[DFT (r2SCAN)] TiN (titanium nitride) [Fm-3m, cubic], zinc in an interstitial position (remark: not checked against measurements): E_sol(Zn) vs. bulk Zn = 9.28 eV
[optB86b-vdW on r2SCAN geometries] Ti2N (dititanium nitride) [P4_2/mnm, tetragonal], ruthenium interstitial migration (remark: not checked against measurements; a lower, disordered structure isn't counted): migration energy along [001] = 0.14 eV, barrier to long-range 3D migration = 2.14 eV, solution energy at the highest saddle point, relative to bulk Ru = 4.40 eV
[B2GP-PLYP-D3(BJ)//ωB97X-D3(BJ)] gaseous H2NCH2CH2NH2, name: ethylenediamine: VIE = 9.22 eV, adiabatic ionization energy = 7.98 eV
[LAK] C on O's site in a stack of amorphous HfO2 between Ti3AlC(001) electrodes, interface 1, first electrode layer from the oxide, 1 aluminum and 2 hafnium neighbours, N = 7.2×10¹³ cm⁻² (remark: one site in one model; the defect moves or rebonds away from this site; includes a wider rearrangement of the stack; far spins add noise; not checked against measurements): E_form at the electrode EF vs. graphite and molecular O2 = 5.02 eV